Compound; Symmetry; Method; Result
Nb4SnC2N; P-6m2; r²SCAN; theoretical band gap with spin-orbit coupling 0.00 eV
Li8 Pb3; R-3m; r²SCAN; "plasma frequency 3.97 eV; rms Fermi velocity 7.71 ×10⁵ m/s; resistivity times mean free path 25.0 ×10⁻¹⁶ Ω m²; lowest plasma frequency 2.70 eV; highest plasma frequency 4.47 eV; resistivity times mean free path along best axis 20.0 ×10⁻¹⁶ Ω m²"
C5H4MgN2O5; P21; r²SCAN+rVV10; "electron mass within layers 9.0 m_e; electron density of states mass 12 m_e; effective density of conduction states at 300 K 1.1e+21 per cm³; distance to the next conduction band 0.00 eV; hole mass 8.5 m_e; hole mass within layers 7.0 m_e"
Mn3 O8 Rb1; C2/m; HSE; theoretical least direct gap 0.96 eV
CoBr2; P-3m1; r²SCAN+U+rVV10; "quadrupole coupling size (Br) 28.0 MHz; highest NQR line (Br) 14.0 MHz"
Rb5SbO5; C2; r²SCAN; "shear modulus 12.1 GPa; Young's modulus 32.0 GPa; Poisson ratio 0.32; density 4.42 g/cm³; hydrostatic bulk modulus 28.5 GPa; universal anisotropy index 1.6"
CaScF5; C2/c; r²SCAN; distance to the next valence band 0.00 eV
Cl6 Na1 Np1 Rb2; P21/c; r²SCAN+rVV10; "electron density of states mass 21 m_e; effective density of conduction states at 300 K 2.4e+21 per cm³; distance to the next conduction band of its spin 0.00 eV; distance to the conduction bottom of the other spin 0.77 eV; hole density of states mass 18 m_e; effective density of valence states at 300 K 1.8e+21 per cm³"
Ni1 Pt2 Sc2; Immm; r²SCAN; "quadrupole coupling size (Ni) 18.3 MHz; highest NQR line (Ni) 9.19 MHz"
HfTi5; P-62m; r²SCAN; "plasma frequency 3.30 eV; rms Fermi velocity 2.95 ×10⁵ m/s; resistivity times mean free path 14.2 ×10⁻¹⁶ Ω m²"
Ag2 Au6 Zn1; P42/mnm; r²SCAN; "electrons per atom (filled shells, Ag 4d) 9.9; band centre from the Fermi level (filled shells, Ag 4d) -4.76 eV; electrons per atom (filled shells, Au 5d) 9.8; band centre from the Fermi level (filled shells, Au 5d) -4.44 eV; electrons per atom (filled shells, Zn 3d) 10; band centre from the Fermi level (filled shells, Zn 3d) -7.75 eV"
Cr2 Ir1 N1; R3m; r²SCAN; states at the Fermi level 0.45 per eV per atom